Computed values

crystal  symmetry  system  expt.  theory  result
Ba5Sr3Ca2Zn2  I4mm  I4mm order with 53% unlike pairs  -  PET-OMat-S (machine-learned potential)  lowest zone-center optical phonon frequency (negative if imaginary) 28.60 1/cm
orthorhombic Ga3Sc5N8  Cmm2, #35  -  -  PET-OMat-S (machine-learned potential)  lowest zone-center optical phonon frequency (negative if imaginary) 86.03 1/cm
tetragonal Ni4ZrS4  I-42m, #121  -  -  GGA-PBEsol  lowest zone-center optical phonon frequency (negative if imaginary) 75.31 1/cm
tetragonal ZnRu3Nb8  P4/mmm, #123  -  -  GGA-PBEsol  lowest zone-center optical phonon frequency (negative if imaginary) 45.68 1/cm
monoclinic TaBiS4  P2/m, #10  -  -  HSE06+D3(BJ)  lowest zone-center optical phonon frequency (negative if imaginary) -90.97 1/cm
NaSrTiNbO6  F-43m  -  -  MACE-MPA-0 (machine-learned potential)  lowest zone-center optical phonon frequency (negative if imaginary) -149.9 1/cm
monoclinic hafnium oxide  P2_1/c, #14  -  HfO2 (monoclinic, P21/c): refractive index = 1.88 (film, at 630 nm, sputtered 120 min, 410 nm thick, spectrophotometry); HfO2 (phase not stated): electronic permittivity = 4 (refractive index squared)  GGA-PBEsol  lowest zone-center optical phonon frequency (negative if imaginary) 118.3 1/cm; mean high-frequency relative permittivity 4.892; static refractive index n(0) averaged over directions 2.212
Ti3Fe8Al  P3m1  -  -  MACE-MPA-0 (machine-learned potential)  lowest zone-center optical phonon frequency (negative if imaginary) 103.8 1/cm
orthorhombic MoV2Ge6  C222, #21  -  -  GGA-PBEsol  lowest zone-center optical phonon frequency (negative if imaginary) 112.0 1/cm
tetragonal InOsHf2  P4/mmm, #123  -  -  HSE  lowest zone-center optical phonon frequency (negative if imaginary) 60.60 1/cm
rhombohedral Nb2HfSi2C5  R3m, #160  -  -  PET-OMAD-S (machine-learned potential)  lowest zone-center optical phonon frequency (negative if imaginary) 47.66 1/cm
hexagonal Al6Ga2Ru  P-62m, #189  -  -  GGA-PBEsol  lowest zone-center optical phonon frequency (negative if imaginary) 92.43 1/cm